DFT results

Task: estimate the DFT (r2SCAN) result for Ag6PtF12 (#148).
Answer: per-axis rms displacement of Ag atoms from equilibrium at 298 K 0.140 Å, per-axis rms displacement of Pt atoms from equilibrium at 298 K 0.112 Å and per-axis rms displacement of F atoms from equilibrium at 298 K 0.171 Å

Q: What does DFT (r2SCAN) give for TmRuSi (Pnma)?
A: The per-axis rms displacement of Tm atoms from equilibrium at 298 K is 0.074 Å, the per-axis rms displacement of Ru atoms from equilibrium at 298 K is 0.067 Å and the per-axis rms displacement of Si atoms from equilibrium at 298 K is 0.073 Å.

Q: What does r2SCAN+rVV10 give for Ba2AgP (R-3m)?
A: The per-axis rms displacement of Ba atoms from equilibrium at 298 K is 0.129 Å, the per-axis rms displacement of Ag atoms from equilibrium at 298 K is 0.192 Å and the per-axis rms displacement of P atoms from equilibrium at 298 K is 0.132 Å.

Task: estimate the r2SCAN+rVV10 result for Sr2Ca2Sb2O (#139).
Answer: per-axis rms displacement of Sr atoms from equilibrium at 298 K 0.100 Å, per-axis rms displacement of Ca atoms from equilibrium at 298 K 0.090 Å, per-axis rms displacement of Sb atoms from equilibrium at 298 K 0.088 Å and per-axis rms displacement of O atoms from equilibrium at 298 K 0.101 Å

Task: estimate the DFT (r2SCAN) result for Ba2ScRuO6 (#225).
Answer: per-axis rms displacement of Ba atoms from equilibrium at 298 K 0.073 Å, per-axis rms displacement of Sc atoms from equilibrium at 298 K 0.062 Å, per-axis rms displacement of Ru atoms from equilibrium at 298 K 0.049 Å and per-axis rms displacement of O atoms from equilibrium at 298 K 0.079 Å

Q: What does DFT (r2SCAN) give for CePtIn (P-62m)?
A: The per-axis rms displacement of Ce atoms from equilibrium at 298 K is 0.088 Å, the per-axis rms displacement of Pt atoms from equilibrium at 298 K is 0.095 Å and the per-axis rms displacement of In atoms from equilibrium at 298 K is 0.090 Å.

Q: What does r2SCAN+rVV10 give for Cu(IO3)2·2H2O (#14)?
A: The per-axis rms displacement of Cu atoms from equilibrium at 298 K is 0.105 Å, the per-axis rms displacement of H atoms from equilibrium at 298 K is 0.162 Å, the per-axis rms displacement of I atoms from equilibrium at 298 K is 0.094 Å and the per-axis rms displacement of O atoms from equilibrium at 298 K is 0.122 Å.

Q: What does DFT (r2SCAN) give for monoclinic Gd2O3 (C2/m)?
A: The per-axis rms displacement of Gd atoms from equilibrium at 298 K is 0.071 Å and the per-axis rms displacement of O atoms from equilibrium at 298 K is 0.089 Å.

Q: What does DFT (r2SCAN) give for distrontium germanide (#225)?
A: The per-axis rms displacement of Sr atoms from equilibrium at 298 K is 0.121 Å and the per-axis rms displacement of Ge atoms from equilibrium at 298 K is 0.107 Å.

Q: What does DFT (r2SCAN) give for MgNbOsAl (#216)?
A: The per-axis rms displacement of Mg atoms from equilibrium at 298 K is 0.078 Å, the per-axis rms displacement of Nb atoms from equilibrium at 298 K is 0.057 Å, the per-axis rms displacement of Os atoms from equilibrium at 298 K is 0.058 Å and the per-axis rms displacement of Al atoms from equilibrium at 298 K is 0.071 Å.

Task: estimate the r2SCAN+rVV10 result for Ag3SbTe4 (Pmn21).
Answer: per-axis rms displacement of Ag atoms from equilibrium at 298 K 0.214 Å, per-axis rms displacement of Sb atoms from equilibrium at 298 K 0.132 Å and per-axis rms displacement of Te atoms from equilibrium at 298 K 0.166 Å

Q: What does DFT (r2SCAN) give for potassium silicide (#218)?
A: The per-axis rms displacement of K atoms from equilibrium at 298 K is 0.169 Å and the per-axis rms displacement of Si atoms from equilibrium at 298 K is 0.143 Å.

Task: estimate the DFT (r2SCAN) result for alpha-La2WO6.
Answer: per-axis rms displacement of La atoms from equilibrium at 298 K 0.080 Å, per-axis rms displacement of W atoms from equilibrium at 298 K 0.067 Å and per-axis rms displacement of O atoms from equilibrium at 298 K 0.100 Å

Q: What does DFT (r2SCAN) give for Mg2ZnAs2 (#156)?
A: The per-axis rms displacement of Mg atoms from equilibrium at 298 K is 0.117 Å, the per-axis rms displacement of Zn atoms from equilibrium at 298 K is 0.112 Å and the per-axis rms displacement of As atoms from equilibrium at 298 K is 0.094 Å.

Q: What does DFT (r2SCAN) give for BaZnTe2O7 (Ama2)?
A: The per-axis rms displacement of Ba atoms from equilibrium at 298 K is 0.090 Å, the per-axis rms displacement of Zn atoms from equilibrium at 298 K is 0.080 Å, the per-axis rms displacement of Te atoms from equilibrium at 298 K is 0.070 Å and the per-axis rms displacement of O atoms from equilibrium at 298 K is 0.093 Å.

Q: What does DFT (r2SCAN) give for Ba7Nb(BO3)6 (#148)?
A: The per-axis rms displacement of Ba atoms from equilibrium at 298 K is 0.101 Å, the per-axis rms displacement of Nb atoms from equilibrium at 298 K is 0.074 Å, the per-axis rms displacement of B atoms from equilibrium at 298 K is 0.090 Å and the per-axis rms displacement of O atoms from equilibrium at 298 K is 0.111 Å.